Calculated properties

NiZn2 (space group Cmcm); r2SCAN (remark: metallic, and in good metals electrons carry most of the heat); bulk over shear modulus: 2.66; longitudinal sound speed: 5.02 km/s; transverse sound speed: 2.51 km/s; mean sound speed: 2.82 km/s; Debye temperature: 364 K; minimum lattice thermal conductivity: 1.1 W/(m K)